Computed values

| Compound | Space group | System | Functional | Result |
|---|---|---|---|---|
| intermetallic NbWCo$_9$Cu | #160 | - | SevenNet-0 (machine-learned potential) | lowest zone-center optical phonon frequency (negative if imaginary) 78.81 cm⁻¹ |
| intermetallic IrRh$_2$Fe$_3$Pd$_2$ | #69 | - | MACE-MPA-0 (machine-learned potential) | lowest zone-center optical phonon frequency (negative if imaginary) 60.56 cm⁻¹ |
| intermetallic Ag$_7$Ni$_3$ | #12 | - | EAM (force field) | lowest zone-center optical phonon frequency (negative if imaginary) 45.38 cm⁻¹ |
| SiP$_2$O$_7$ | #176 | +1% biaxial strain in the (0001) plane | PBEsol | lowest zone-center optical phonon frequency (negative if imaginary) 95.79 cm⁻¹; mean clamped-ion dielectric constant 2.613; orientationally averaged refractive index in the long-wavelength limit 1.617; signed birefringence (n$_ε$ − n$_ω$) -0.002 |
| Cd$_5$Hg$_2$Se$_7$ (cadmium mercury selenide) | #160 | - | PET-MAD-S 1.6 (machine-learned potential) | lowest zone-center optical phonon frequency (negative if imaginary) 15.71 cm⁻¹ |
| 4H-GeC | - | -4.5% uniaxial strain along [0001], other dimensions held | r²SCAN+D3(BJ)-ATM | lowest zone-center optical phonon frequency (negative if imaginary) 122.5 cm⁻¹; mean clamped-ion dielectric constant 7.327; orientationally averaged refractive index in the long-wavelength limit 2.707; signed birefringence (n$_ε$ − n$_ω$) -0.059 |
| ScNbZr6 | P-6m2 | - | PET-OMat-S (machine-learned potential) | lowest zone-center optical phonon frequency (negative if imaginary) 62.89 cm⁻¹ |
| NbW2MoSe8 | P3m1 | - | rVV10 | lowest zone-center optical phonon frequency (negative if imaginary) 14.80 cm⁻¹ |